| formula | space group | case | expt. | functional | remark | result |
|---|---|---|---|---|---|---|
| (001)-oriented rutile magnesium difluoride surface | - | 4.5 Å film | - | PW91 | - | IP 7.57 eV |
| Hg3Zn2CdS3Se3 | P31m, No. 157 | neutral sulfur vacancy defect (next to 1 Cd and 3 Hg), 36-atom cell | - | PBE0 | - | calculated largest energy gap near the Fermi level 2.465 eV; calculated energy of the lowest unoccupied state relative to the highest occupied state 2.465 eV |
| tellurium (Te) | - | (001) film, about 10 Å thick, with Se for the outermost Te | - | DFT-PBE | - | work function 5.50 eV |
| alpha-molybdenum diboride | - | neutral molybdenum vacancy defect, 24-atom cell, B-rich | - | r2SCAN+rVV10 | doubtful: it includes the strain energy of another functional's geometry | E_form -0.77 eV |
| Fe4Ni | - | (001) film, about 7 Å thick | - | DFT-PBE | doubtful | z_max − z_min of the atomic positions 5.553 Å |
| Nb2O5 | Cm | - | Nb2O5 (phase not stated): formation enthalpy = -463.2 kcal/mol, or -2.869 eV/atom (298 K) | PBE+rVV10L | doubtful: it includes the strain energy of another functional's geometry | formation energy per atom -2.69 eV atom⁻¹ |
| BiSbSe2Te | R3m | - | - | PBE+D3(BJ) | - | formation energy per atom -0.25 eV atom⁻¹ |
| (100)-oriented Ir2Co surface | Immm, No. 71 | 6.7 Å film | - | DFT-PBEsol | - | mean density of states in a window of roughly ±0.2 eV centred on EF 1.361 states/eV per atom; spin polarisation near the Fermi level -19.31 %; maximum local spin moment 1.643 μB |
| (010)-oriented Ga2AlP3 surface | Imm2, No. 44 | 11.7 Å film | - | DFT-PBE | - | electron affinity χ 4.32 eV |
| NbWS4 | P-6m2 | neutral Nb vacancy, 24-atom cell | - | DFT-r2SCAN | - | mean density of states in a window of roughly ±0.4 eV centred on EF 0.267 states/eV per atom |
| CsCl-type CoFe | - | - | saturation moment per atom = 2.5 μB (ordered CsCl type, 298 K, atomically ordered, approximate value) | DFT (LDA) | - | total magnetic moment per atom 2.20 μ_B/atom |
| Pt3Ni5Si8 | Pm, No. 6 | palladium substitutional on nickel (site 2 of 5), 20% Pd | - | DFT-PBEsol | - | mean density of states in a window of roughly ±0.4 eV centred on EF 0.299 states/eV per atom |
| HfZr3O8 | Pmm2, No. 25 | niobium substitutional on zirconium (site 2 of 2), 1 in 6 | - | DFT-PBEsol | - | total spin moment ms of the cell 0.999 μB; maximum local spin moment 0.716 μB |
| (11-20)-oriented CuPt-type InGaAs2 surface | - | 8.3 Å film | - | DFT-PBE | doubtful: it includes the strain energy of another functional's geometry | surface energy γ 0.43 J/m2 |
| TaSiAs | P4/nmm | (100) surface, 8.7 Å film | - | r2SCAN+rVV10 | - | work function 4.68 eV |
| rock-salt CaO | Fm-3m | (001) surface, 14.2 Å film | CaO (Fm-3m): mean surface energy = 1.31 J/m² (298 K, surface enthalpy) | MACE-MPA-0+D3(BJ) (machine-learned potential) | - | surface energy γ 1.03 J/m2 |